DFT results

formula  space group  functional  result
Au₄Pb₄BiSb₃  P4̄3m, #215  PET-OMAD-S (machine-learned potential)  highest zone-center phonon frequency of the computed cell 113.3 cm-1; energy relative to the composition-weighted average of AuPbSb and AuPbBi in their F4̄3m forms -1.573 meV per atom
ordered Ba₀.₂₅Sr₀.₂₅Ca₀.₅O₂  C2/m, #12  DFT-r2SCAN  highest zone-center phonon frequency of the computed cell 948.5 cm-1